According to GGA-PBEsol, LiCuS in P42/mmc has a total-energy difference E − E(ordered F-43m) of 22.27 meV/atom.
At the PET-OMAD-S (machine-learned potential) level, LuPtBi in P4/nmm shows a total-energy difference E − E(ordered F-43m) of 234.8 meV/atom.
According to SCAN, MnPtSb in P4/nmm (remark: doubtful: it includes the strain energy of another functional's geometry) has a total-energy difference E − E(ordered F-43m) of 325.9 meV/atom.
According to WC, ScAuGe in P42/mmc (remark: doubtful: it includes the strain energy of another functional's geometry) has a total-energy difference E − E(ordered F-43m) of 338.4 meV/atom.
According to GGA-PBE, BaSrHfZrO6 in P42/mmc (remark: doubtful: it includes the strain energy of another functional's geometry) has a total-energy difference E − E(ordered F-43m) of 0.303 meV/atom.
According to HSE06+D3(BJ), TiSiO4 in Pmma (remark: doubtful: it includes the strain energy of another functional's geometry) has a total-energy difference E − E(ordered F-43m) of 16.41 meV/atom.